Simulation summary

polar orthorhombic HfO2 (space group Pca2_1) with 12.5% of the cations replaced by Y and 6.25% by Mo, stress-free, one quasi-random Hf26Y4Mo2O64 cell / HSE06 / ⟨ε^S⟩, static relative permittivity 23.0 / static dielectric constant along the long a axis at fixed strain 18.5 / b-axis static k value at fixed strain 25.4 / static k value along the polar c axis at fixed strain 24.9
monoclinic hafnium dioxide, fluorine atom occupying an oxygen lattice site next to an yttrium atom occupying a hafnium lattice site, charge +1, spin 1/2, on the O site with 3 Hf at a mean 2.08 Å, about C1 symmetry, nucleus: O with 3 Hf at 2.04 to 2.16 Å, 2.83 Å from the atom with the most spin / HSE06 (remark: the sign means little, as η is near 1) / e²qQ/h for ¹⁷O -1.08 MHz / ηQ 0.93
a Ga dangling bond (backed by three N) near the interface of SiO2 on the polar faces of Al0.25Ga0.75N, 0.6 Å into the Al0.25Ga0.75N from interface 1, the metal face, (0001), of Al0.25Ga0.75N against SiO2, total charge 0, reaction: among the atoms of Ga• + NH3, a step that breaks N-H and forms Ga-H / r2SCAN (remark: one path at one site in one model; a more direct path may be much lower; not checked against measurements) / forward activation energy 1.33 eV / Ea,rev 0.05 eV
amorphous phase of In-Ga-Zn-O with 2:1:3 cation stoichiometry, H atom (of a hydroxyl; nearest O at 0.973 and 1.88 Å; its O has Zn at 1.93 Å (which has 5 O), In at 2.10 Å (6 O)) at interstitial H (charge +1; as a hydroxyl; nearest metals Zn at 2.6 Å, Ga at 2.8 Å, In at 2.8 Å, In at 2.8 Å and Ga at 2.9 Å) / r2SCAN (remark: such values missed their lab check, which had only other elements; a learned potential made the glass; includes a lasting rearrangement of the glass) / quadrupolar coupling C_Q(²H) 0.261 MHz / asymmetry parameter η of the electric field gradient tensor 0.06
a-InGaO (In:Ga = 2:1), O atom (bonded to 2 In and 1 Ga at 1.82 to 2.25 Å), defect-free, quenched sample 6 / LAK on r2SCAN geometries (remark: such values missed their lab check; a learned potential made the glass) / ¹⁷O quadrupolar coupling constant C_Q 5.03 MHz
chlorine transfer to the surface (SiCl4* → SiCl3* + Cl*) on Si-terminated CoSi2(111) with an initial Si adatom density of 16.1 nm⁻², 1.12 nm² cell / r2SCAN+rVV10//rev-vdW-DF2 (remark: the same calculation in rev-vdW-DF2 missed its lab check on clean surfaces' barriers; it binds differently on the clean surface) / ΔΔE_TS (covered − clean, each vs. gas phase) -0.12 eV
hafnium zirconate [Pc], lanthanum atom occupying a zirconium lattice site next to a vacant oxygen site, polar orthorhombic phase, Hf and Zr in alternate (001) planes, charge 0, spin 1/2, on the O site with 1 Hf and 2 Zr at a mean 2.11 Å, about C1 symmetry, nucleus: Zr with 6 O at 2.02 to 2.24 Å, 3.58 Å from the atom with the most spin / HSE06 / ⁹¹Zr quadrupole coupling constant CQ -31.8 MHz / ηQ 0.56 / net spin within the atom's Voronoi cell 0.192 electrons / s contribution to the site's PAW-sphere spin magnetisation 0.015 electrons / p contribution to the site's PAW-sphere spin magnetisation 0.006 electrons / atomic d spin population ρd (PAW sphere) 0.071 electrons
α-quartz silicon dioxide, hafnium atom occupying a silicon lattice site next to a vacant oxygen site, charge +2 / r2SCAN / Q_O (Bader, single atom at r = 3.1 Å from the defect centre) -1.61 e / Q_Si (Bader, single atom at r = 3.5 Å from the defect centre) 3.24 e / Q_Si (Bader, single atom at r = 3.9 Å from the defect centre) 3.21 e / Q_Si (Bader, single atom at r = 4.3 Å from the defect centre) 3.23 e / Q_O (Bader, single atom at r = 4.5 Å from the defect centre) -1.61 e / Q_Si (Bader, single atom at r = 4.6 Å from the defect centre) 3.21 e
monoclinic GaAl7N8 [Cm], calcium atom occupying a gallium lattice site, an ordered alloy / r2SCAN with HSE06 band edges + a polaron self-interaction correction (remark: this method missed its lab check on levels) / zero-phonon line (ZPL) for electron capture at q = 0 3.81 eV / Franck–Condon relaxation energy on electron trapping by the 0 charge state 0.70 eV / average phonon energy ⟨ħω⟩ for electron trapping at a defect of charge 0 74 meV / Huang–Rhys factor (lower bound) for electron capture in the 0 charge state 9.5 / classical barrier for nonradiative electron capture in the 0 charge state 3.42 eV / PL band width W(300 K) for electron capture by the 0 state 0.57 eV
CH3CH2I adsorbed on Mo(110) precovered with 1.1 PhMe per nm², 1.75 nm² cell / rev-vdW-DF2 (remark: this method missed its lab check on clean surfaces) / energy of adsorption (negative = exothermic) -1.31 eV
hexagonal La2O3 [P-3m1], Hf on La's site next to a vacancy of O, charge -2, spin 3/2, on the O site with 4 La at a mean 2.39 Å, about C3v symmetry, nucleus: O with 4 La at 2.35 to 2.42 Å, 2.39 Å from the atom with the most spin, mean of 6 alike / DD-PBE0 on HSE06 geometries (remark: the ground state is unsure) / isotropic part of the ¹⁷O hyperfine tensor -0.49 MHz / axial component of the ¹⁷O hyperfine tensor, (A∥ − A_iso)/2 -0.71 MHz / e²qQ/h for ¹⁷O 0.64 MHz / net spin within the atom's Voronoi cell 0.051 electrons
clean (110) surface of GaAs following HBr adsorption to a coverage of 4.4 molecules/nm², removal of one surface atom as GaBr(g), 1.35 nm² cell / HSE06//r2SCAN+rVV10 (remark: not checked against measurements; an upper bound) / ΔE_removal at the most favorable site found, with any ligands drawn from the surface 3.08 eV
zincblende SiGe, zinc atom occupying a silicon lattice site, an ordered alloy, charge -1, spin 1/2, about Cs symmetry, nucleus: Si with 4 Ge at 2.40 Å, 6.02 Å from the atom with the most spin, mean of 2 alike / DD-PBE0 on HSE06 geometries (remark: probably depends on the cell's size) / net spin within the atom's Voronoi cell 0.012 electrons
tetragonal niobium monoarsenide [I4_1md], suspended (100)-oriented film, 0.69 nm in thickness,, 4 atomic layers, with 2.4 Cl atoms/nm² adsorbed in an ordered layer on the top face, 300 K, current along [001] / PBEsol + non-self-consistent spin-orbit coupling on rescaled r2SCAN geometries (remark: not checked against measurements; a slightly lower magnetic state may exist) / ballistic Landauer conductance per unit width at μ − EF = -0.2 eV 0.884 G₀/nm / ballistic Landauer conductance per unit width at μ − EF = -0.1 eV 1.35 G₀/nm / ballistic Landauer conductance per unit width at μ − EF = +0.1 eV 1.75 G₀/nm / ballistic Landauer conductance per unit width at μ − EF = +0.2 eV 1.59 G₀/nm
α-aluminium oxide [R-3c], magnesium atom occupying an aluminum lattice site next to interstitial copper, charge -1, spin 1/2, about C3 symmetry, nucleus: Mg with 6 O at 1.91 to 2.20 Å, part of the defect, 2.48 Å from the atom with the most spin / DD-PBE0 on HSE06 geometries (remark: this charge is never the stable one) / ²⁵Mg quadrupolar coupling constant CQ 13.1 MHz / net spin within the atom's Voronoi cell 0.000 electrons
orthorhombic titanium monosilicide [Pnma], cobalt atom occupying a titanium lattice site, rich limits set by the pure elements or spontaneous vacancies, ignoring other compounds / RPBE on r2SCAN geometries (remark: not checked against measurements) / solution energy of Co under Ti-rich conditions, relative to bulk Co 2.23 eV / solution energy of Co under Si-rich conditions, relative to bulk Co 0.75 eV
RuO4 on the 2×1 Si(100) surface, each dimer half NH2- and half H-terminated, with the NH2 ends all on one side of the row, coverage 0.85 per nm², intact / RPBE-D3//r2SCAN+rVV10 (remark: not checked against measurements; the gap nearly closes, so it's sensitive to the cell and method; at best metastable, as a reacted form is lower in r2SCAN+rVV10; a bond of the surface opens) / adsorption energy, defined as E(adsorbate/surface) − E(surface) − E(free adsorbate) -2.27 eV
precursor complex in the gas-phase ligand metathesis of ReCl5 with SiH2I2 giving ReCl4I and SiH2ClI, triplet / PBE0-D3(BJ)//ωB97X-D3(BJ) (ωB97X-V for some structures) (remark: not checked against measurements; strong spin-orbit coupling is left out) / H − H(separated reactants) at 298 K -18.9 kJ mol⁻¹
cubic Zn4SeS3 [P-43m], carbon atom occupying a selenium lattice site, an ordered alloy / DD-RSH-CAM / charge-state transition level (−/2−) referenced to the VBM 2.34 eV / charge-state transition level (−/2−) under the CBM 1.37 eV
tetragonal niobium trialuminide [I4/mmm], manganese atom occupying a niobium lattice site / PBEsol on r2SCAN geometries (remark: not checked against measurements) / dissolution energy of Mn with elemental bulk Mn and Nb as reference states 1.30 eV
gaseous SnCl2(CO), name: carbonyldichlorotin / binary-encounter-Bethe (BEB) theory on G0W0 levels//ωB97X-D3(BJ) (remark: not checked against measurements) / 70 eV total electron ionisation (EI) cross-section 14.1 Å² / 100 eV total electron ionisation (EI) cross-section 13.4 Å² / 200 eV total electron ionisation (EI) cross-section 10.3 Å² / 500 eV total electron ionisation (EI) cross-section 5.88 Å² / 1000 eV total electron ionisation (EI) cross-section 3.53 Å²
amorphous Ga-Zn oxide (Ga:Zn = 1:5), O atom (bonded to 4 Zn at 1.95 to 2.06 Å) (the lower in coupling of 2 such), defect-free, quenched sample 6 / LAK on r2SCAN geometries (remark: such values missed their lab check; a learned potential made the glass) / ¹⁷O quadrupolar coupling constant C_Q -1.57 MHz
HBr(ads) on bare β-phase Si3N4(10-10), coverage 0.76 per nm², reacted: split into Br (on Si) and H (on N), 1 Br-H bond opened / HSE06-D3//r2SCAN+rVV10 (remark: not checked against measurements; other products may be lower) / reactive adsorption energy relative to the gas-phase molecule (negative = exothermic) -4.27 eV
4H-SiC [P63mc], Tc on Si's site, 4H polytype, charge 0, spin 1/2, on the quasi-cubic site of Si, about C1 symmetry / PBEsol on HSE06 geometries / summed spin population Σρ(C) 0.14 electrons / summed spin population Σρ(Si) 0.13 electrons / summed spin population Σρ(Tc) 0.73 electrons
polar o-Hf0.5Zr0.5O2 with 6.25% of the cations replaced by Ba and 3.12% of the O sites left vacant as compensation, clamped to the polar phase's (111) plane at -2% biaxial strain, in its own lowest orientation, one quasi-random Hf15Zr15Ba2O62 cell / PBEsol (remark: not checked against measurements) / energy referenced to the polar Pca21 film 0.0 meV per formula unit
iridium acetylacetonate complex Ir(acac)2 adsorbed on Ir(100), acac: acetylacetonate / rev-vdW-DF2 / minimum Ir(ads)-Ir(surf) bond distance 2.50 angstrom / d(C_ads–Ir_surf), shortest 2.16 angstrom / d(O_ads–Ir_surf), shortest 2.00 angstrom / length of the longest C-C bond within the adsorbed species 1.52 angstrom / longest intra-adsorbate C-O bond length 1.45 angstrom / longest intra-adsorbate Ir-O bond length 2.19 angstrom
SiH3SiH2 on the Si-terminated (10-12) surface of NbSi2 precovered with 9.1 Cl/nm², 1.53 nm² cell / r2SCAN+rVV10//rev-vdW-DF2 (remark: the same calculation in rev-vdW-DF2 missed its lab check on clean surfaces; the surface itself rearranges; the layer rearranges into a higher form than its reference, and a lower one may exist; an adsorbed state may be short-lived; the layer has a lower arrangement that the search missed; the search may have missed a lower arrangement of the layer; may include a further rebuilding of the surface) / formation energy (reference species: SiH4(g), H2(g)) 0.21 eV
aqueous oxidation of the Si-Si bond of SiH3-SiH3 (a cluster model of silicon) by H2O2 with H3O⁺, 3 further explicit waters, etchant at 1 mol/L, its parts already together, one-step oxidation / ωB97M-V/SMD//B3LYP-D4 (remark: this method missed its lab check) / electronic energy of the transition state relative to the separated reactants (2 Si-O bonds form, Si-Si breaks, O-O breaks and 2 H transfers) 83.2 kJ/mol
zincblende zinc(II) selenide, iron atom occupying a zinc lattice site, in its lowest form at each charge / r2SCAN (remark: not checked against measurements) / one third of the trace of the isotropic elastic dipole tensor, Tr(P)/3, in the +1 charge state with the Fermi energy at the valence-band edge (positive if the defect expands the lattice) 1.4 eV
F-43m GaSb containing 5.5×10²⁰ cm⁻³ of Al_Ga defects (3.12% of Ga sites), periodic array of neutral dopants, at the undoped r2SCAN+rVV10 lattice, no spin-orbit coupling / r2SCAN (remark: the same calculation in HSE06 missed its lab check) / calculated ΔEg on doping (host-like band edges) 0.047 eV
amorphous phase of In-Ga-Zn-O with 2:3:1 cation stoichiometry, In atom (with a share of the trapped electrons; neighbours O at 2.13, 2.23, 2.24, 2.31 and 2.60 Å; nearest metal Ga at 2.76 Å; 2.87 Å from the defect) at an O vacancy holding one H (charge -1; as H on metal; the missing O was bonded to 2 In, 1 Ga and 1 Zn; nearest metals In at 2.1 Å, Zn at 2.1 Å, Ga at 2.3 Å, In at 2.9 Å and Ga at 3.4 Å) / LAK on r2SCAN geometries (remark: such values missed their lab check, which had only other elements; a learned potential made the glass; it may ionize in a larger cell; metals trap two of the electrons, and in HSE06 such forms are almost never as stable as charge +1) / indium-115 quadrupolar coupling C_Q -172 MHz / asymmetry parameter η of the electric field gradient tensor 0.28
NiCl2* decomposition to NiCl* + Cl* over Al/Ni-terminated NiAl(110) with 22.4 atoms/nm² of predeposited nickel, 0.94 nm² cell / rev-vdW-DF2 (remark: this method missed its lab check on clean surfaces' barriers; the surface itself rearranges; the layer rearranges into a higher form than its reference, and a lower one may exist; an adsorbed state may be short-lived; the saddle has no imaginary mode on a rigid slab; the program warned about an electronic state; the saddle is mainly another motion than the bond's breaking) / activation energy from the adsorbed reactant 0.24 eV